DFT results

1. Mg8Pd2Ag4SnSi [C2/m]: GGA-PBEsol calculated band gap 0.00 eV
2. Ga$_4$Al$_3$P$_2$As$_5$ [P1], P-site C (next to 2 Al and 2 Ga), substitution level 1/4: HSE calculated widest gap near the Fermi level 1.685 eV, calculated gap between filled and empty levels 0.000 eV
3. (11$\bar{2}$0)-oriented ordered ScTe$_{0.5}$Se$_{0.5}$ surface [R$\bar{3}$m], film thickness 13.8 Å: PET-OMAD-S (machine-learned potential) surface energy 0.87 J/m²
4. MoPd$_7$ [Fmmm], Pd-site Zn (next to 2 Mo and 10 Pd), substitution level 1/28: vdW-DF2 density of states within about 0.4 eV of the Fermi level 0.964 states/eV per atom